First-principles data

According to DFT (PBEsol), a cell of 16 CaO formula units in the NaCl structure with 2 Sr substituting for Ca (one quasi-random cell, stress-free) (remark: not checked against measurements) has a formation energy with respect to 0.875 rocksalt CaO + 0.125 rocksalt SrO of 29.1 meV per formula unit.